Crystal	Case	Functional	Total charge on the outer waters from IAO population analysis [e]
[WO2Cl(OH)(H2O)2]⁰(aq)	octahedral structure, 2S + 1 = 1	ωB97M-V/SMD//B3LYP-D4 with 12 explicit outer waters	0.29
Zn(C3H4N2)(OH)(H2O)3⁺ (aq)	trigonal bipyramidal, singlet, ligand bound by 1 ring N, protonated at ring N; ligand, in any protonation state: imidazole	ωB97M-V/SMD//B3LYP-D4 with 12 explicit outer waters	0.17
[BaF(OH)(H2O)6]⁰(aq)	square antiprismatic, singlet	ωB97M-V/SMD//B3LYP-D4 with 12 explicit outer waters	-0.11
aqueous [Ca(C6H4O2)(H2O)6]	capped octahedral, singlet, ligand bound by 1 phenolic O; ligand, in any protonation state: catecholate	ωB97M-V/SMD//B3LYP-D4 with 12 explicit outer waters	-0.02